Simulation summary

compound	space group	case	method	result
Sc₇P₃	P6₃mc, #186	(112̄0) face	r2SCAN	surface energy 1.4 J/m^2
BaTe₄O₉	C2/c, #15	-	DD-r2SCANH with spin-orbit coupling	excess of the smallest direct bandgap over the fundamental bandgap at the DD-r2SCANH level 0.14 eV